Computed values

At the HSE06 on r2SCAN geometries level, a Zn atom (neighbours O at 1.93, 2.00 and 2.01 Å; H at 1.82 Å; nearest metal Ga at 2.92 Å; 1.56 Å from the defect) at an O vacancy holding one H (charge 0; as H on metal; the missing O was bonded to 2 Ga and 1 Zn; nearest metals Zn at 1.6 Å, Ga at 2.0 Å, Ga at 2.6 Å, Ga at 3.2 Å and Zn at 3.2 Å) in amorphous gallium zinc oxide with an atomic Ga:Zn ratio of 1:2 (remark: not checked against measurements; a learned potential made the glass; it may ionize in a larger cell; the isotropic part lacks core polarization; this form is never the stable one in HSE06) shows an a<sub>iso</sub>(⁶⁷Zn) of 18.9 MHz, a ⁶⁷Zn hyperfine principal value (smallest in magnitude) of 18.1 MHz, a ⁶⁷Zn hyperfine principal value (intermediate in magnitude) of 18.4 MHz and a principal value of A(⁶⁷Zn) with the largest magnitude of 20.2 MHz.

At the HSE06 on r2SCAN geometries level, a Zn atom (neighbours O at 1.92, 1.95 and 2.00 Å; H at 1.64 Å; nearest metal Zn at 2.73 Å; 1.64 Å from the defect) at an O vacancy holding one H (charge 0; as H on metal; the missing O was bonded to 1 In and 3 Zn; nearest metals Zn at 1.8 Å, Zn at 2.3 Å, Zn at 2.3 Å, In at 3.1 Å and Zn at 3.6 Å) in a-In–Ga–Zn–O with cation ratio In:Ga:Zn = 2:1:2 (remark: not checked against measurements; a learned potential made the glass; the isotropic part lacks core polarization; this form is never the stable one in HSE06) shows an a<sub>iso</sub>(⁶⁷Zn) of 21.3 MHz, a ⁶⁷Zn hyperfine principal value (smallest in magnitude) of 19.4 MHz, a ⁶⁷Zn hyperfine principal value (intermediate in magnitude) of 20.4 MHz and a principal value of A(⁶⁷Zn) with the largest magnitude of 24.1 MHz.

At the LAK on r2SCAN geometries level, a Zn atom (neighbours O at 1.90, 1.91 and 1.94 Å; nearest metal In at 2.97 Å; 1.89 Å from the defect) at an O vacancy with one H 2.0 Å away (charge 0; as H on metal; the missing O was bonded to 2 In and 2 Zn; the metals nearest to the vacant site are Zn at 1.9 Å, In at 2.0 Å, In at 2.2 Å, Zn at 3.0 Å and Zn at 3.3 Å) in amorphous In-Zn oxide (In:Zn = 1:2) (remark: not checked against measurements; a learned potential made the glass; it may ionize in a larger cell; the isotropic part lacks core polarization; this form is never the stable one in HSE06) shows an a<sub>iso</sub>(⁶⁷Zn) of 56.0 MHz, a ⁶⁷Zn hyperfine principal value (smallest in magnitude) of 48.3 MHz, a ⁶⁷Zn hyperfine principal value (intermediate in magnitude) of 50.6 MHz and a principal value of A(⁶⁷Zn) with the largest magnitude of 69.1 MHz.

At the LAK on r2SCAN geometries level, a Zn atom (neighbours O at 1.93, 1.95, 2.02, 2.25 and 2.32 Å; nearest metal Ga at 2.99 Å; 5.19 Å from the defect) at an O vacancy holding one H (charge 0; as H on metal; the missing O was bonded to 2 Ga and 2 Zn; nearest metals Ga at 1.8 Å, Ga at 2.1 Å, Zn at 2.5 Å, Zn at 2.9 Å and Zn at 2.9 Å) in a-In–Ga–Zn–O with cation ratio In:Ga:Zn = 1:3:6 (remark: not checked against measurements; a learned potential made the glass; the isotropic part lacks core polarization; this form is never the stable one in HSE06) shows an a<sub>iso</sub>(⁶⁷Zn) of 15.0 MHz, a ⁶⁷Zn hyperfine principal value (smallest in magnitude) of 14.2 MHz, a ⁶⁷Zn hyperfine principal value (intermediate in magnitude) of 14.4 MHz and a principal value of A(⁶⁷Zn) with the largest magnitude of 16.3 MHz.